Simulation summary

crystal; space group; theory; result
C₂Ge₇Si₃; P3m1; PET-OMat-S (machine-learned potential); "shear modulus (Hill average) 49.35 GPa; Young's modulus (Hill average) 122.4 GPa; elastic constant C11 133.4 GPa; elastic constant C12 46.51 GPa; elastic constant C13 37.83 GPa; elastic constant C33 205.6 GPa"
CaAuF₅; P-1; DFT (PBEsol); "shear modulus (Hill average) 11.17 GPa; Young's modulus (Hill average) 27.63 GPa; longitudinal speed of sound in a polycrystal 2.682 km/s; transverse speed of sound in a polycrystal 1.575 km/s; elastic Debye temperature 200.2 K"
MgCd₃As₈; C222; PET-OMAD-S (machine-learned potential); "shear modulus (Hill average) 17.11 GPa; Young's modulus (Hill average) 44.90 GPa; highest zone-centre vibration of the computed cell 278.6 cm⁻¹; energy of mixing from CdAs2 and MgAs2 in the I4122 structure 1.535 meV/atom; Poisson's ratio (Hill average) 0.312; longitudinal speed of sound in a polycrystal 3.399 km/s"
Na2Li2SnO4; C2/m; DFT (PBEsol); "shear modulus (Hill average) 42.48 GPa; Young's modulus (Hill average) 105.9 GPa; Poisson's ratio (Hill average) 0.246; longitudinal speed of sound in a polycrystal 5.784 km/s; transverse speed of sound in a polycrystal 3.356 km/s"